Task: estimate the PET-OMAD-S (machine-learned potential) result for Ga<sub>4</sub>Al<sub>2</sub>As<sub>3</sub>Bi<sub>3</sub> (space group P3m1) (on the lattice of Ga4Al2As3Sb3).
Answer: C<sub>44</sub> 20.31 GPa, VRH Poisson's ratio 0.340, longitudinal wave velocity of the polycrystalline aggregate 3.747 km s⁻¹, speed of sound (shear waves, polycrystal) 1.847 km s⁻¹ and θ<sub>D</sub> from the mean sound velocity 209.2 K

Task: estimate the PBEsol result for intermetallic Pd<sub>3</sub>In (space group Pm-3m).
Answer: C<sub>44</sub> 77.19 GPa, VRH Poisson's ratio 0.371, longitudinal wave velocity of the polycrystalline aggregate 4.546 km s⁻¹, speed of sound (shear waves, polycrystal) 2.056 km s⁻¹ and θ<sub>D</sub> from the mean sound velocity 275.9 K

Task: estimate the PBEsol result for the calcium lanthanum manganese oxide CaLa<sub>2</sub>MnO<sub>6</sub> (space group R-3).
Answer: C<sub>44</sub> 40.38 GPa, maximum spin magnetic moment on a single atom 2.504 μB, VRH Poisson's ratio 0.339, longitudinal wave velocity of the polycrystalline aggregate 5.726 km s⁻¹, speed of sound (shear waves, polycrystal) 2.825 km s⁻¹ and θ<sub>D</sub> from the mean sound velocity 404.2 K

Task: estimate the SevenNet-l3i5 (machine-learned potential) result for the magnesium titanium chloride MgTiCl<sub>6</sub> (space group R-3).
Answer: C<sub>44</sub> 21.07 GPa, VRH Poisson's ratio 0.170, longitudinal wave velocity of the polycrystalline aggregate 4.092 km s⁻¹, speed of sound (shear waves, polycrystal) 2.581 km s⁻¹ and θ<sub>D</sub> from the mean sound velocity 295.0 K

Q: What does SevenNet-l3i5 (machine-learned potential) give for intermetallic Co<sub>3</sub>Ni<sub>5</sub>Sn<sub>4</sub> (space group P3m1)?
A: The C<sub>44</sub> is 9.42 GPa, the VRH Poisson's ratio is 0.453, the longitudinal wave velocity of the polycrystalline aggregate is 4.015 km s⁻¹, the speed of sound (shear waves, polycrystal) is 1.176 km s⁻¹ and the θ<sub>D</sub> from the mean sound velocity is 166.1 K.

Q: What does SevenNet-0 (machine-learned potential) give for Cu<sub>7</sub>MgS<sub>5</sub>Se<sub>3</sub> (space group P3m1)?
A: The C<sub>44</sub> is 10.21 GPa, the VRH Poisson's ratio is 0.417, the longitudinal wave velocity of the polycrystalline aggregate is 4.404 km s⁻¹, the speed of sound (shear waves, polycrystal) is 1.663 km s⁻¹ and the θ<sub>D</sub> from the mean sound velocity is 209.1 K.

Task: estimate the r²SCAN result for MnCoTiSi2 (space group I-4m2) (remark: doubtful).
Answer: C<sub>44</sub> 74.43 GPa, element-resolved orbital moment for the most magnetic element 0.022 μB, VRH Poisson's ratio 0.285, longitudinal wave velocity of the polycrystalline aggregate 6.627 km s⁻¹, speed of sound (shear waves, polycrystal) 3.636 km s⁻¹ and θ<sub>D</sub> from the mean sound velocity 507.3 K

Q: What does MACE-MPA-0 (machine-learned potential) give for InAlS3 (space group R3c)?
A: The C<sub>44</sub> is 25.19 GPa, the VRH Poisson's ratio is 0.327, the longitudinal wave velocity of the polycrystalline aggregate is 5.554 km s⁻¹, the speed of sound (shear waves, polycrystal) is 2.818 km s⁻¹ and the θ<sub>D</sub> from the mean sound velocity is 347.3 K.

Task: estimate the r²SCAN result for the ruthenium gold phosphide RuAuP (space group F-43m).
Answer: C<sub>44</sub> 28.80 GPa, VRH Poisson's ratio 0.414, longitudinal wave velocity of the polycrystalline aggregate 4.543 km s⁻¹, speed of sound (shear waves, polycrystal) 1.742 km s⁻¹ and θ<sub>D</sub> from the mean sound velocity 236.3 K

Q: What does PET-OMat-S (machine-learned potential) give for intermetallic Rh<sub>4</sub>Pt (space group R-3m)?
A: The C<sub>44</sub> is 107.2 GPa, the VRH Poisson's ratio is 0.287, the longitudinal wave velocity of the polycrystalline aggregate is 5.376 km s⁻¹, the speed of sound (shear waves, polycrystal) is 2.940 km s⁻¹ and the θ<sub>D</sub> from the mean sound velocity is 401.5 K.

Task: estimate the PET-OMAD-S (machine-learned potential) result for intermetallic CaLi<sub>2</sub>Al (space group P6<sub>3</sub>/mmc).
Answer: C<sub>44</sub> 12.37 GPa, VRH Poisson's ratio 0.251, longitudinal wave velocity of the polycrystalline aggregate 5.327 km s⁻¹, speed of sound (shear waves, polycrystal) 3.070 km s⁻¹ and θ<sub>D</sub> from the mean sound velocity 361.8 K

Task: estimate the EAM (force field) result for intermetallic Fe<sub>2</sub>Ni<sub>7</sub> (space group P-62m).
Answer: C<sub>44</sub> 3.49 GPa, VRH Poisson's ratio 0.415, longitudinal wave velocity of the polycrystalline aggregate 5.335 km s⁻¹, speed of sound (shear waves, polycrystal) 2.028 km s⁻¹ and θ<sub>D</sub> from the mean sound velocity 308.4 K

Q: What does PET-OMat-S (machine-learned potential) give for Sn3Ge2Si7 (space group P3m1)?
A: The C<sub>44</sub> is 37.34 GPa, the VRH Poisson's ratio is 0.234, the theoretical Vickers hardness (H<sub>v</sub>, empirical model) is 6.149 GPa, the longitudinal wave velocity of the polycrystalline aggregate is 5.462 km s⁻¹, the speed of sound (shear waves, polycrystal) is 3.219 km s⁻¹ and the θ<sub>D</sub> from the mean sound velocity is 365.3 K.

Task: estimate the SevenNet-0 (machine-learned potential) result for TaZr<sub>3</sub>Sb<sub>2</sub>As<sub>2</sub> (space group P-6m2).
Answer: C<sub>44</sub> 55.61 GPa, VRH Poisson's ratio 0.399, longitudinal wave velocity of the polycrystalline aggregate 3.974 km s⁻¹, speed of sound (shear waves, polycrystal) 1.631 km s⁻¹ and θ<sub>D</sub> from the mean sound velocity 196.8 K

Task: estimate the MACE-MPA-0 (machine-learned potential) result for intermetallic In<sub>2</sub>Sn<sub>7</sub> (space group P-31m).
Answer: C<sub>44</sub> 5.76 GPa, VRH Poisson's ratio 0.430, longitudinal wave velocity of the polycrystalline aggregate 2.717 km s⁻¹, speed of sound (shear waves, polycrystal) 0.951 km s⁻¹ and θ<sub>D</sub> from the mean sound velocity 106.6 K

Task: estimate the rVV10 result for silver cyanide (space group R3m).
Answer: C<sub>44</sub> -0.69 GPa

Task: estimate the PET-MAD-S 1.6 (machine-learned potential) result for intermetallic Hf<sub>3</sub>Pd<sub>2</sub>Al<sub>3</sub> (space group P-62m).
Answer: C<sub>44</sub> 89.18 GPa, VRH Poisson's ratio 0.288, longitudinal wave velocity of the polycrystalline aggregate 4.694 km s⁻¹, speed of sound (shear waves, polycrystal) 2.560 km s⁻¹ and θ<sub>D</sub> from the mean sound velocity 323.4 K

Q: What does PET-OMat-S (machine-learned potential) give for RhPt5 (space group P4/mmm)?
A: The C<sub>44</sub> is 83.14 GPa, the VRH Poisson's ratio is 0.379, the longitudinal wave velocity of the polycrystalline aggregate is 4.074 km s⁻¹, the speed of sound (shear waves, polycrystal) is 1.799 km s⁻¹ and the θ<sub>D</sub> from the mean sound velocity is 243.2 K.

Q: What does r²SCAN give for intermetallic MnFe<sub>8</sub>Pt<sub>3</sub>Pd<sub>4</sub> (space group P4mm) (on the lattice of MnFe8Co3Pd4) (remark: doubtful)?
A: The C<sub>44</sub> is 142.2 GPa, the VRH Poisson's ratio is 0.349, the longitudinal wave velocity of the polycrystalline aggregate is 5.449 km s⁻¹, the speed of sound (shear waves, polycrystal) is 2.621 km s⁻¹ and the θ<sub>D</sub> from the mean sound velocity is 375.0 K.

In experiments on GaP (F-43m), the Poisson's ratio is 0.31 (single crystal), the longitudinal speed of sound is 6.33 km/s, the transverse speed of sound is 3.75 km/s and the Debye temperature is 446 K (300 K).
Q: What does r²SCAN give for NaCl-type gallium phosphide?
A: The C<sub>44</sub> is 27.30 GPa, the VRH Poisson's ratio is 0.326, the longitudinal wave velocity of the polycrystalline aggregate is 5.493 km s⁻¹, the speed of sound (shear waves, polycrystal) is 2.789 km s⁻¹ and the θ<sub>D</sub> from the mean sound velocity is 364.0 K.

Task: estimate the PET-OMat-S (machine-learned potential) result for the hafnium aluminum carbide Hf<sub>5</sub>AlC<sub>2</sub> (space group P-6m2).
Answer: C<sub>44</sub> 63.29 GPa, VRH Poisson's ratio 0.244, longitudinal wave velocity of the polycrystalline aggregate 4.513 km s⁻¹, speed of sound (shear waves, polycrystal) 2.624 km s⁻¹ and θ<sub>D</sub> from the mean sound velocity 334.9 K

Task: estimate the MACE-MPA-0 (machine-learned potential) result for intermetallic TaTiV<sub>2</sub>Pd<sub>12</sub> (space group I4/mmm).
Answer: C<sub>44</sub> 120.4 GPa, VRH Poisson's ratio 0.276, longitudinal wave velocity of the polycrystalline aggregate 5.378 km s⁻¹, speed of sound (shear waves, polycrystal) 2.993 km s⁻¹ and θ<sub>D</sub> from the mean sound velocity 400.8 K

Task: estimate the MACE-MPA-0 (machine-learned potential) result for the strontium calcium hafnium oxide SrCaHf<sub>2</sub>O<sub>6</sub> (space group P4/mmm).
Answer: C<sub>44</sub> 66.03 GPa, VRH Poisson's ratio 0.274, longitudinal wave velocity of the polycrystalline aggregate 6.444 km s⁻¹, speed of sound (shear waves, polycrystal) 3.596 km s⁻¹ and θ<sub>D</sub> from the mean sound velocity 494.6 K

Q: What does PBEsol give for ZnNa<sub>2</sub>SiS<sub>4</sub> (space group I-4) (at 2 GPa)?
A: The C<sub>44</sub> is 21.54 GPa.

Q: What does SevenNet-0 (machine-learned potential) give for Rb3O4F (space group I4/mmm)?
A: The C<sub>44</sub> is 6.69 GPa, the VRH Poisson's ratio is 0.277, the longitudinal wave velocity of the polycrystalline aggregate is 3.194 km s⁻¹, the speed of sound (shear waves, polycrystal) is 1.775 km s⁻¹ and the θ<sub>D</sub> from the mean sound velocity is 210.8 K.

Q: What does PET-OMat-S (machine-learned potential) give for the zirconium niobium silver antimonide ZrNbAg<sub>12</sub>Sb<sub>2</sub> (space group I4/mmm) (on the lattice of ZrNbPd12Sb2)?
A: The C<sub>44</sub> is 77.19 GPa and the VRH Poisson's ratio is 0.401.

Q: What does MACE-MPA-0 (machine-learned potential) give for intermetallic Hf<sub>2</sub>MoCd (space group P4/mmm) (on the lattice of Hf2MoIn)?
A: The C<sub>44</sub> is 69.83 GPa, the VRH Poisson's ratio is 0.298, the longitudinal wave velocity of the polycrystalline aggregate is 4.224 km s⁻¹, the speed of sound (shear waves, polycrystal) is 2.266 km s⁻¹ and the θ<sub>D</sub> from the mean sound velocity is 277.7 K.

Q: What does PBEsol give for AlInSbAs (space group P3m1)?
A: The C<sub>44</sub> is 21.08 GPa, the VRH Poisson's ratio is 0.291, the theoretical Vickers hardness (H<sub>v</sub>, empirical model) is 3.980 GPa, the longitudinal wave velocity of the polycrystalline aggregate is 4.264 km s⁻¹, the speed of sound (shear waves, polycrystal) is 2.316 km s⁻¹ and the θ<sub>D</sub> from the mean sound velocity is 251.6 K.

Task: estimate the PET-OMat-S (machine-learned potential) result for the magnesium bismuth nitride Mg<sub>4</sub>Bi<sub>2</sub>N (space group I4/mmm).
Answer: C<sub>44</sub> 20.45 GPa, VRH Poisson's ratio 0.317, longitudinal wave velocity of the polycrystalline aggregate 3.884 km s⁻¹, speed of sound (shear waves, polycrystal) 2.011 km s⁻¹ and θ<sub>D</sub> from the mean sound velocity 243.0 K

Task: estimate the SevenNet-0 (machine-learned potential) result for intermetallic Hf<sub>3</sub>Rh<sub>2</sub>CoAl<sub>3</sub> (space group P-62m) (remark: doubtful: it relaxed to a cell whose proportions differ from the given one's by over 8%).
Answer: C<sub>44</sub> 43.56 GPa, VRH Poisson's ratio 0.422, longitudinal wave velocity of the polycrystalline aggregate 4.262 km s⁻¹, speed of sound (shear waves, polycrystal) 1.564 km s⁻¹ and θ<sub>D</sub> from the mean sound velocity 208.2 K

Task: estimate the MACE-MPA-0 (machine-learned potential) result for DyAgCu3Au (space group R3m).
Answer: C<sub>44</sub> 35.97 GPa, VRH Poisson's ratio 0.337, longitudinal wave velocity of the polycrystalline aggregate 3.701 km s⁻¹, speed of sound (shear waves, polycrystal) 1.834 km s⁻¹ and θ<sub>D</sub> from the mean sound velocity 240.8 K

Task: estimate the PET-OMat-S (machine-learned potential) result for Cs<sub>2</sub>GeClBr<sub>5</sub> (space group I4mm).
Answer: C<sub>44</sub> 4.62 GPa, VRH Poisson's ratio 0.292, longitudinal wave velocity of the polycrystalline aggregate 1.826 km s⁻¹, speed of sound (shear waves, polycrystal) 0.990 km s⁻¹ and θ<sub>D</sub> from the mean sound velocity 98.41 K